Ag4Fe2Sn2Se7S (Pm), at 2 GPa by DFT-PBEsol => average volume per atom 24.0 Å3/atom
Ti8AgPdZn2 intermetallic (I4/mmm) by DFT-r2SCAN => average volume per atom 16.3 Å3/atom
CsRbSn2O3 (cesium rubidium tin oxide) (R-3m) by DFT-r2SCAN => average volume per atom 25.1 Å3/atom
La2YO2 (lanthanum yttrium oxide) (I4/mmm) by DFT-r2SCAN => average volume per atom 29.5 Å3/atom
AgCuPdSn intermetallic (Pmmm) by DFT-r2SCAN => average volume per atom 16.2 Å3/atom
AlIn4Mg2Sn4Zn (I222), -1.5% biaxial strain in the (010) plane by DFT-r2SCAN => average volume per atom 24.3 Å3/atom
PdCuIn2Bi4 (P3m1) by PET-OMat-S (machine-learned potential) => average volume per atom 27.6 Å3/atom
Hf2S4Se2Zr (P-3m1) by rev-vdW-DF2 => average volume per atom 23.0 Å3/atom